{"compound": "a-InGaZnO4 cooled at a rate of 3 × 10¹² K/s", "system": "O atom (bonded to 1 In, 1 Ga and 1 Zn; 3.67 Å from the defect) at an O vacancy (charge +2; the missing O was bonded to 2 In, 1 Ga and 1 Zn; nearest metals In at 2.0 Å, Zn at 2.1 Å, Ga at 2.3 Å, In at 2.8 Å and In at 2.8 Å)", "method": "HSE06 on r2SCAN geometries", "remark": "such values missed their lab check; a learned potential made the glass; includes a lasting rearrangement of the glass", "oxygen-17 quadrupolar coupling C_Q [MHz]": 4.29}